DFT results

Ba5(O2)(PO4)3 (P63/m)
functional: r²SCAN
C11: 102 GPa
C12: 51.6 GPa
C13: 49.8 GPa
C33: 131 GPa
C44: 26.5 GPa

MgPt2In (P4/mmm)
functional: r²SCAN
C11: 222 GPa
C12: 116 GPa
C13: 125 GPa
C33: 229 GPa
C44: 73.5 GPa
C66: 92.1 GPa

triclinic C$_{12}$H$_{15}$NO$_4$ (#2)
functional: r²SCAN+rVV10
C24: 2.8 GPa
C25: -1.3 GPa
C26: 0.5 GPa
C34: 1.5 GPa
C35: 0.5 GPa
C36: -0.4 GPa

C18H20N2NiO4 (P-1)
functional: r²SCAN+rVV10
C11: 26.2 GPa
C12: 14.1 GPa
C13: 5.1 GPa
C22: 18.0 GPa
C23: 7.3 GPa
C33: 26.6 GPa

orthorhombic Y$_3$Zn (#71)
functional: r²SCAN
C11: 89.7 GPa
C12: 23.5 GPa
C13: 35.8 GPa
C22: 91.3 GPa
C23: 18.1 GPa
C33: 98.9 GPa

C13H15Cl2NO2 (P-1)
functional: r²SCAN+rVV10
C24: -0.9 GPa
C25: -5.1 GPa
C26: -3.9 GPa
C34: 1.2 GPa
C35: -4.5 GPa
C36: -2.7 GPa

hexagonal Mn$_4$ZnGaC$_2$ (#187)
functional: r²SCAN
C11: 288 GPa
C12: 75.6 GPa
C13: 83.6 GPa
C33: 283 GPa
C44: 101 GPa

Ni3RhPt2 (P4/mmm)
functional: r²SCAN
C11: 388 GPa
C12: 140 GPa
C13: 189 GPa
C33: 303 GPa
C44: 137 GPa
C66: 80.8 GPa

cubic LiEu$_2$(CN$_2$)Br$_3$ (#227)
functional: r²SCAN
C11: 73.2 GPa
C12: 26.8 GPa
C44: 12.6 GPa

orthorhombic Fe$_2$Zn (#63)
functional: r²SCAN
C11: 255 GPa
C12: 136 GPa
C13: 56.1 GPa
C22: 157 GPa
C23: 141 GPa
C33: 273 GPa

monoclinic Au$_2$GeP$_2$ (#12)
functional: r²SCAN
C46: -11.8 GPa

Sr5Bi3O12 (P-1)
functional: r²SCAN
C11: 177 GPa
C12: 91.5 GPa
C13: 68.0 GPa
C22: 192 GPa
C23: 66.2 GPa
C33: 190 GPa